Simulation summary

With r2SCAN on HSE06 geometries, we obtain for a hafnium–vacancy defect pair (Hf_Al–V_Al) in theta-alumina (charge state +1, total spin 3/2, on two Al sites coordinated by 4 and 4 O atoms at average distances of 1.77 and 1.77 Å respectively, approximate point group Cs) (remark: the ground state is unsure) a net spin on all the Al atoms of -0.04 electrons, a net spin on all the Hf atoms of -0.01 electrons and a net spin on all the O atoms of 3.05 electrons.